compound; symmetry; method; remark; magnetic moment [μB per atom]; experiment
Co3Pt4Cu; I4/mmm; r2SCAN meta-GGA; the magnetic order is undecided; 1.00; -
CsAgPtTe2; P2/m; r2SCAN meta-GGA; -; 0.00; -
LiFeCr2O8; P-4; r2SCAN meta-GGA; -; 0.00; -
MnO(OH); Pc; r2SCAN meta-GGA; -; 0.00; -
MnCrO4; I-4; r2SCAN+U; -; 0.00; Mn0.5Cr0.5O2 (alloy, orthorhombically distorted rutile, CaCl2 type, Pnnm): saturation moment per atom = 0.107 μB
CsLaCu2Se4; Pc; r2SCAN+rVV10; -; 0.00; -
Cs2NaInP2; Ibam; HSEsol; -; 0.00; -
Ho2(BF4)3F3; C2; HSE06 hybrid DFT; 4f moments left out; 0.00; -
CdSnSeCl2; Cmcm; r2SCAN+rVV10; -; 0.00; -
LiB3O5; P21; r2SCAN+rVV10; -; 0.00; -
K2Na3TlO4; P21/m; r2SCAN meta-GGA; -; 0.00; -
Ta3ReRu2; P-3m1; DFT (PBE); -; 0.00; -